Simulation summary

Within hybrid DFT (HSE06), Ca substituting for La in tetragonal LaVO4 (space group I41/amd) (1 in 6) is found to have a substitution energy of 5.43 eV.

Within DFT-PBEsol, neutral antisite selenium on the antimony sublattice (site 3 of 4) in a sheet of Bi2Sb4SeTe8 (30-site supercell, all Δμ = 0 relative to the elemental phases) is found to have a formation energy of 1.17 eV.

Within DFT (r2SCAN), a neutral sulfur vacancy (next to 3 Cr and 1 Cu) in CuCoCr4S8 (space group F-43m, No. 216) (28-site supercell) is found to have a density of states within about 0.4 eV of the Fermi level of 0.222 states/eV per atom, a spin polarisation near the Fermi level of 69.14 %, a net spin moment of the cell of 30 μB and a largest spin moment on one atom of 3.041 μB.

The (110) surface of Mg5AgIn4 (space group P4/mmm) (6.9 Å film) was studied in r2SCAN+SOC, where its work function equals 3.98 eV.

A germanium substitutional on selenium (site 2 of 2) in niobium diselenide (NbSe2) (space group P6_3/mmc, No. 194) (on 1 of 32 sublattice sites) was studied in optB88-vdW, where its density of states within about 0.4 eV of the Fermi level equals 0.629 states/eV per atom.

dimolybdenum carbide (Mo2C) (space group P-31m, No. 162) was studied in DFT (r2SCAN), where its density of states within about 0.2 eV of the Fermi level equals 0.623 states/eV per atom.

Within DFT (r2SCAN), Ti substituting for Hf in HfFe4Ge6 (space group I-42m) (1 in 4) is found to have a lattice constant a of 6.059 Å, a lattice constant c of 8.661 Å, a mean distance from the doped site to its 16 nearest neighbours of 3.023 Å and a change in volume per atom of -0.331 %.

Within DFT-PBEsol, a (10-10)-oriented slab of Hf2Ni4ZnIn (~7 Å thick, outermost Ni replaced by Pt) is found to have a mean distance to the nearest neighbour of 2.520 Å, a height between the outermost atoms of 7.566 Å and a distance from a replaced site to the nearest atom of the rest of the film of 2.519 Å.